Calculated properties

Compound & Space group & System & Method & Result \\
\hline
Fe2Pt3Al & P2/m & - & r²SCAN & max. atomic moment 3.23 μB; saturation magnetization 0.00 T; magnitude of the spin polarisation of the Fermi-level density of states 0.00 %; ferromagnetic stabilization energy relative to the lowest competing magnetic order -9 meV per magnetic atom \\
Mg$_3$Mo$_8$O$_{33}$Zn$_5$ & Pm & - & r²SCAN & self-trapping energy for holes 1.10 eV; energy of the self-trapped hole level above the valence band maximum 2.25 eV \\
GeH$_2$O$_4$Sr & Fdd2 & - & HSE06 with spin-orbit coupling where it matters, at 300 K & electron density-of-states effective mass (HSE06) 0.43 mₑ \\
Ba$_3$BiLiTe$_2$ & Cmce & interstitial H atom & r2SCAN+rVV10, against HSE06's band edges & depth of the donor charge transition level from the CBM 0.66 eV; acceptor ionization energy ΔE$_A$ from the valence band edge 0.15 eV; trap depth of the deepest defect level, relative to the nearest band edge 0.15 eV; ΔE$_{form}$(H_i, q = +1) at the VBM 0.93 eV \\